When an isolated pair of neutral Mn and Co atoms (lowest electronic state found, relative to the separate atoms) is calculated with scalar-relativistic CCSD(T) (remark: not checked against measurements), the interaction energy (1.2 Å apart) is 20.57 eV, the interaction energy (1.3 Å apart) is 12.65 eV and the interaction energy (2 Å apart) is 0.659 eV.
We ran scalar-relativistic LDA on an isolated pair of neutral Be and Si atoms (lowest electronic state found, relative to the separate atoms) (remark: not checked against measurements) and found that its interaction energy (0.25 Å apart) is 926.5 eV, its interaction energy (0.3 Å apart) is 655.0 eV, its interaction energy (0.35 Å apart) is 471.5 eV, its interaction energy (0.4 Å apart) is 343.5 eV, its interaction energy (0.45 Å apart) is 253.2 eV and its interaction energy (0.5 Å apart) is 189.1 eV.
When an isolated neutral Ti–Pb atom pair (lowest state found, E(AB) − E(A) − E(B)) is calculated with scalar-relativistic MP2 (remark: not checked against measurements; lacks spin-orbit coupling, which matters here; less sure, as one determinant describes the pair poorly), the interaction energy (1.6 Å apart) is 17.52 eV and the interaction energy (2.4 Å apart) is -0.457 eV.
When an isolated neutral N–Ne atom pair (lowest state found, E(AB) − E(A) − E(B)) is calculated with scalar-relativistic r2SCAN (remark: not checked against measurements), the interaction energy (0.3 Å apart) is 767.8 eV, the interaction energy (0.35 Å apart) is 538.7 eV, the interaction energy (0.4 Å apart) is 381.8 eV, the interaction energy (0.45 Å apart) is 273.6 eV, the interaction energy (0.5 Å apart) is 198.1 eV and the interaction energy (0.6 Å apart) is 107.4 eV.
We ran scalar-relativistic Hartree-Fock on an isolated neutral Ba–Ta atom pair (lowest state found, E(AB) − E(A) − E(B)) (remark: not checked against measurements; lacks spin-orbit coupling, which matters here) and found that its interaction energy (2 Å apart) is 6.500 eV, its interaction energy (2.2 Å apart) is 2.929 eV, its interaction energy (2.4 Å apart) is 1.192 eV and its interaction energy (2.6 Å apart) is 0.324 eV.
We ran scalar-relativistic MP2 on an isolated neutral S–Sc atom pair (lowest state found, E(AB) − E(A) − E(B)) (remark: not checked against measurements; less sure, as one determinant describes the pair poorly) and found that its interaction energy (1.1 Å apart) is 47.56 eV and its interaction energy (1.4 Å apart) is 11.84 eV.
We ran scalar-relativistic CCSD(T) on an isolated neutral Co–Ir atom pair (lowest state found, E(AB) − E(A) − E(B)) (remark: not checked against measurements; lacks spin-orbit coupling, which matters here; less sure, as one determinant describes the pair poorly) and found that its interaction energy (1.5 Å apart) is 9.689 eV, its interaction energy (1.6 Å apart) is 4.998 eV and its interaction energy (1.8 Å apart) is -0.296 eV.
When an isolated neutral Ti–Rb atom pair (lowest state found, E(AB) − E(A) − E(B)) is calculated with scalar-relativistic PBE0 (remark: not checked against measurements), the interaction energy (1.2 Å apart) is 59.47 eV, the interaction energy (1.3 Å apart) is 40.48 eV, the interaction energy (1.4 Å apart) is 27.63 eV, the interaction energy (1.5 Å apart) is 18.89 eV, the interaction energy (1.6 Å apart) is 12.88 eV and the interaction energy (1.8 Å apart) is 5.948 eV.